Calculated properties

- ScNi2Sb (P63/mmc), (10-10) surface, 3.6 Å film: GGA-PBEsol (remark: doubtful: the average over energy may be far from the value at the Fermi level itself, and can even change the other way) density of electronic states g(E) within roughly 0.2 eV on either side of the Fermi level 0.658 states/eV per atom
- Sc3Ru2Ir, (10-10) film, about 8 Å thick ({211} on the underlying cubic axes), with Pt for the outermost Ir: DFT-LDA density of electronic states g(E) within roughly 0.2 eV on either side of the Fermi level 0.634 states/eV per atom
- Ba1 Mg3(10$\bar{1}$1) (P6$_{3}$/mmc, No. 194), 8.2 Å film: DFT-LDA (remark: doubtful) density of electronic states g(E) within roughly 0.2 eV on either side of the Fermi level 0.970 states/eV per atom
- Co1 Pd2(001) (Immm, No. 71), 16.2 Å film: BEEF-vdW density of electronic states g(E) within roughly 0.2 eV on either side of the Fermi level 1.135 states/eV per atom, spin polarization near the Fermi level -75.21 %, highest spin magnetic moment among all atomic sites 2.114 Bohr magnetons
- Pd2 Ta1 Zn1(110) (P4/mmm, No. 123), 8.0 Å film: DFT-LDA density of electronic states g(E) within roughly 0.2 eV on either side of the Fermi level 0.689 states/eV per atom
- N1 Sb1 Ti2(11$\bar{2}$0) (P6$_{3}$/mmc, No. 194), 8.0 Å film: r2SCAN meta-GGA density of electronic states g(E) within roughly 0.2 eV on either side of the Fermi level 0.610 states/eV per atom
- Y3PtIn3Sn2, (10-10) film, about 13 Å thick (on the ordered crystal's own axes), with Si for the outermost Sn: GGA-PBEsol density of electronic states g(E) within roughly 0.2 eV on either side of the Fermi level 0.401 states/eV per atom
- Ag1 Cu6(100) (Immm, No. 71), 5.3 Å film: HISS density of electronic states g(E) within roughly 0.2 eV on either side of the Fermi level 0.272 states/eV per atom
- ScZr2In3 (Cmmm), (100) surface, 4.4 Å film: GGA-PBEsol density of electronic states g(E) within roughly 0.2 eV on either side of the Fermi level 1.887 states/eV per atom
- Te(001) (Pm$\bar{3}$m, No. 221), 9.7 Å film: r2SCAN meta-GGA (remark: doubtful) density of electronic states g(E) within roughly 0.2 eV on either side of the Fermi level 0.663 states/eV per atom
- Pt1 Si1 Y2 (Amm2, No. 38): rev-vdW-DF2 density of electronic states g(E) within roughly 0.2 eV on either side of the Fermi level 0.651 states/eV per atom, mean magnitude of the group velocity on the Fermi surface 3.075 10⁵ m/s
- Sc2FeSi2 (C2/m): HSE06 hybrid DFT density of electronic states g(E) within roughly 0.2 eV on either side of the Fermi level 0.358 states/eV per atom
- PtTe5 (Cmmm), (100) surface, 8.2 Å film: r2SCAN meta-GGA (remark: doubtful) density of electronic states g(E) within roughly 0.2 eV on either side of the Fermi level 0.589 states/eV per atom
- perovskite GdTiO$_{3}$(100), 5.6 Å film: GGA-PBEsol density of electronic states g(E) within roughly 0.2 eV on either side of the Fermi level 0.395 states/eV per atom, spin polarization near the Fermi level -94.04 %, highest spin magnetic moment among all atomic sites 6.713 Bohr magnetons
- In1 Mg1 Ni1 Rh1(110) (F$\bar{4}$3m, No. 216), 6.6 Å film: DFT-LDA density of electronic states g(E) within roughly 0.2 eV on either side of the Fermi level 0.445 states/eV per atom
- Ga2 Mn1 Rh3 (P$\bar{3}$m1, No. 164): r2SCAN meta-GGA density of electronic states g(E) within roughly 0.2 eV on either side of the Fermi level 0.222 states/eV per atom, spin polarization near the Fermi level 13.43 %, highest spin magnetic moment among all atomic sites 3.912 Bohr magnetons
- CaMgCu (Pbcm), (100) surface, 5.7 Å film: HSEsol density of electronic states g(E) within roughly 0.2 eV on either side of the Fermi level 0.521 states/eV per atom
- Al2 As2 Ga1 P1(100) (Immm, No. 71), 7.2 Å film: GGA-PBEsol density of electronic states g(E) within roughly 0.2 eV on either side of the Fermi level 0.349 states/eV per atom
- Cu1 Rh1 Se4(100) (P2/m, No. 10), 19.2 Å film: TM density of electronic states g(E) within roughly 0.2 eV on either side of the Fermi level 0.469 states/eV per atom
- Al3 Co2 Zn1(101) (P4/mmm, No. 123), 5.5 Å film: DFT-LDA density of electronic states g(E) within roughly 0.2 eV on either side of the Fermi level 0.795 states/eV per atom, highest spin magnetic moment among all atomic sites 0.000 Bohr magnetons
- Ga1 La1 Pd2 (R$\bar{3}$m, No. 166): SCAN+rVV10 density of electronic states g(E) within roughly 0.2 eV on either side of the Fermi level 0.503 states/eV per atom, mean magnitude of the group velocity on the Fermi surface 5.651 10⁵ m/s
- Hf3N2 (R-3c): DFT-LDA density of electronic states g(E) within roughly 0.2 eV on either side of the Fermi level 0.373 states/eV per atom
- Ag1 Ga1 La6 (I4/mmm, No. 139): GGA-PBEsol density of electronic states g(E) within roughly 0.2 eV on either side of the Fermi level 1.180 states/eV per atom, G$_{H}$ 18.87 GPa, Young's modulus (Voigt–Reuss–Hill average) 48.30 GPa, second-order elastic constant C$_{11}$ 61.91 GPa, second-order elastic constant C$_{12}$ 24.10 GPa, second-order elastic constant C$_{13}$ 31.14 GPa
- Sc4Ir3Ag (R-3m), (11-20) surface, 6.8 Å film: HSE06 hybrid DFT density of electronic states g(E) within roughly 0.2 eV on either side of the Fermi level 0.527 states/eV per atom